At the r2SCAN meta-GGA level, Sc9Al3O2 (space group P-3m1) shows a number of interstitial electrons per formula unit of 0.61.